HISS predicts that PrNi2In (Pmma) has a net spin moment of 0.5 μB per atom.

hybrid DFT (HSE06) gives Li2MnCl4 (Cmmm) a maximum local spin moment of 4.578 μ_B.